Calculated properties

| Compound | Space group | Theory | Refractive index at 589 nm (along a) | Refractive index at 589 nm (along b) | Refractive index at 589 nm (along c) |
|---|---|---|---|---|---|
| LiCoN | Pnma | r²SCAN shifted to the HSE06 gap | 2.72 | 3.92 | 4.23 |